| Compound | System | Theory | Remark | Result |
|---|---|---|---|---|
| a-HfO$_2$ slab with 6.7 surface OH per nm² | reaction O-H* + Hf(NEtMe)4 → O-Hf(NEtMe)3* + HNEtMe (Hf(NEtMe)4 = tetrakis(ethylmethylamido)hafnium) at a full inhibitor layer of trimethoxy(propyl)silane (bound by Si(nPr)(OMe)3 + H* → SiC5H13O2* + CH4O; 2.5 per nm²), less one molecule per cell,, in-plane cell area 1.19 nm², pressure of the gas 10 Pa | transition-state theory on ωB97M-V//r²SCAN+rVV10 | not checked against measurements; one patch of a glass that a learned potential made; with estimated vibrations | log10 of the backward rate constant (s⁻¹) at 250 °C 1.3; lg(k$_{des}$/s⁻¹) for gaseous product desorption, T = 250 °C 13.0; log10 of the reactive uptake coefficient at 250 °C -12.2 |
| Ru(0001) (clean surface) | reaction AlEt3 → AlEt2* + Et* (AlEt3 = triethylaluminium) at a full inhibitor layer of (dimethylamino)trimethylsilane (bound by SiMe3(NMe2) → SiC5H14N* + ½ H2; 1.9 per nm²), less one molecule per cell,, in-plane cell area 1.57 nm², pressure of the gas 10 Pa | transition-state theory on rev-vdW-DF2//r²SCAN+rVV10 | not checked against measurements; other bonds change too; with estimated vibrations | log10 of the backward rate constant (s⁻¹) at 250 °C 9.4 |
| clean TiN(100) surface | reaction RuO4 → RuO3* + O* at a full inhibitor layer of butanal (bound by butanal → C4H7O* + ½ H2; 5.6 per nm²), in-plane cell area 1.78 nm², pressure of the gas 10 Pa | transition-state theory on r²SCAN+rVV10 | not checked against measurements; a higher saddle may lie on the way; each molecule is taken to wait as the bound ion; from a constrained structure, not a true saddle; its electronic state is in doubt; other bonds change too; the inhibitors move aside, over an unknown barrier; the top may be a constrained point on the way into the layer; with estimated vibrations | log10 of the backward rate constant (s⁻¹) at 250 °C -53.8 |
| Mo(110) (clean surface) | reaction MoO2(acac)2 → C10H13MoO6* + H* (by C-H scission; MoO2(acac)2 = bis(acetylacetonato)dioxomolybdenum) at a full inhibitor layer of butanethiol (bound by BuSH → C4H9S* + ½ H2; 5.9 per nm²), less one molecule per cell,, in-plane cell area 1.54 nm², pressure of the gas 10 Pa | transition-state theory on r²SCAN+rVV10 | not checked against measurements; a product has no bond to the surface, and might desorb; an unconfirmed saddle; with estimated vibrations | log10 of the backward rate constant (s⁻¹) at 250 °C 5.4 |
| amorphous Al2O3 with 7.2 F per nm² | reaction MoF6 → MoF5* + F*, 1.11 nm² cell, gas at 10 Pa | transition-state theory on r²SCAN+rVV10 | this method missed its lab check on sticking probabilities; a lower, reacted state exists; one patch of a glass that a learned potential made; the slab has a lower form | log10 of the backward rate constant (s⁻¹) at 250 °C 11.9 |
| W(110) (clean surface) | reaction MoF6 → MoF5* + F* at a full inhibitor layer of aniline (bound by aniline → C6H6N* + ½ H2; 2.0 per nm²), in-plane cell area 1.48 nm², pressure of the gas 10 Pa | transition-state theory on r²SCAN+rVV10 | not checked against measurements; an unconfirmed saddle; other bonds change too; with estimated vibrations | log10 of the backward rate constant (s⁻¹) at 400 °C 5.8 |
| amorphous SiO2 with 4.1 OH per nm² | reaction [C4H9O3P]H* + Hf(OtBu)4 → [C4H9O3P]Hf(OtBu)3* + tBuOH (Hf(OtBu)4 = tetrakis(tert-butoxo)hafnium) at a full inhibitor layer of butylphosphonic acid (bound by BuPO3H2 + OH* → PC4H10O3* + H2O; 3.4 per nm²), 1.45 nm² cell, gas at 10 Pa | transition-state theory on optB88-vdW//r²SCAN+rVV10 | not checked against measurements; a chelated product may be lower; from a constrained structure, not a true saddle; one patch of a glass that a learned potential made; the slab has a lower form; the top may be a constrained point on the way into the layer; with estimated vibrations | log10 of the backward rate constant (s⁻¹) at 250 °C 12.1 |
| amorphous Si3N4 with 4.3 NH2 and 4.3 NH per nm², carrying the product of N-H* + Mo(NMe2)4 → N-Mo(NMe2)3* + HNMe2 | reaction Mo(NMe2)3* + H2 → MoH(NMe2)2* + HNMe2, in-plane cell area 1.16 nm², pressure of the gas 10 Pa | transition-state theory on ωB97M-V//r²SCAN+rVV10 | not checked against measurements; a structure isn't fully relaxed; its edge-sharing tetrahedra may be unusually reactive; one patch of a glass that a learned potential made; the reference surface relaxed to a lower form; the slab has a lower form | log10 of the backward rate constant (s⁻¹) at 250 °C 7.6; lg(k$_{des}$/s⁻¹) for gaseous product desorption, T = 250 °C 12.9 |
| amorphous Si$_2$N$_2$O surface terminated with 1.7 NH$_2$, 3.4 OH and 3.4 NH groups per nm² | reaction O-H* + Hf(NMe2)4 → O-Hf(NMe2)3* + HNMe2 (with further changes of bonds; Hf(NMe2)4 = tetrakis(dimethylamido)hafnium), in-plane cell area 1.18 nm², pressure of the gas 10 Pa | transition-state theory on r²SCAN+rVV10 | this method missed its lab check on sticking probabilities; its edge-sharing tetrahedra may be unusually reactive; one patch of a glass that a learned potential made; other bonds change too; the slab has a lower form; with estimated vibrations | log10 of the backward rate constant (s⁻¹) at 250 °C 4.8 |
| Cu(111) (clean surface) | reaction CH3O3S* → CH3O2S* + O* at a full inhibitor layer of methanesulfonic acid (bound by MeSO3H → CH3SO3* + ½ H2; 5.4 per nm²), surface cell area 1.48 nm² | transition-state theory on rev-vdW-DF2//r²SCAN+rVV10 | r2SCAN+rVV10 missed its lab check on layers' densities and losses; other bonds change too; the products may lie far above their lowest places | log10 of the backward rate constant (s⁻¹) at 250 °C 6.3 |